Simulation summary

compound  space group  functional  result
Ba2Na3NpSe6  C2/m  r²SCAN+rVV10  energy separation to the next valence band of the same spin 0.00 eV
F4NiZn  P-1  r²SCAN+U  energy separation to the next valence band of the same spin 0.01 eV
AlW2MoO8  P2/c  r²SCAN+U  energy separation to the next valence band of the same spin 0.00 eV
KEu(SO4)2  P-3m1  r²SCAN  energy separation to the next valence band of the same spin 0.00 eV; absolute energy difference between the majority- and minority-spin VBMs 0.26 eV
CrLiO6Si2 pyroxene  P21/c  r²SCAN+U  energy separation to the next valence band of the same spin 0.00 eV
BrCl4Os  P-1  r²SCAN+rVV10  energy separation to the next valence band of the same spin 0.00 eV
FrVBr3  P63/mmc  r²SCAN+U+rVV10  energy separation to the next valence band of the same spin 0.00 eV
F8Sr2Y  P-1  r²SCAN  energy separation to the next valence band of the same spin 0.00 eV
K3O6Rb2Ru  C2/m  r²SCAN  energy separation to the next valence band of the same spin 0.55 eV
CuO9Se3Sr2  P-1  r²SCAN  energy separation to the next valence band of the same spin 0.11 eV
ClSe2TlU  P21/m  r²SCAN+rVV10  energy separation to the next valence band of the same spin 0.01 eV
Ca2N4NpSr  Imma  r²SCAN  energy separation to the next valence band of the same spin 0.15 eV
Na6CoCl8  R-3m  r²SCAN+U  energy separation to the next valence band of the same spin 0.03 eV
YAc2MoO6  P21/c  r²SCAN+U  energy separation to the next valence band of the same spin 0.03 eV
Rb2OsBr6  I4/mmm  r²SCAN+rVV10  energy separation to the next valence band of the same spin 0.44 eV
Ru2O5  C2/m  r²SCAN  energy separation to the next valence band of the same spin 0.63 eV